{"compound": "As2P2Te", "space_group": "P2_12_12_1, no. 19", "system": "ISPIN = 1", "method": "r²SCAN", "computed E_g (direct) [eV]": 1.26}
{"compound": "LaTa8N", "space_group": "I4/mmm, no. 139", "method": "r²SCAN", "total magnetic moment per atom [μB/atom]": 0.00}
{"compound": "LiMnCrO4", "space_group": "Imma, no. 74", "system": "element: Li", "method": "r2SCAN+U", "computed band gap after complete Li removal [eV]": 0.00}
{"compound": "Hg2SnF6", "space_group": "R-3, no. 148", "method": "r²SCAN", "electronic dielectric permittivity ε_el (r2SCAN meta-GGA)": 3.08}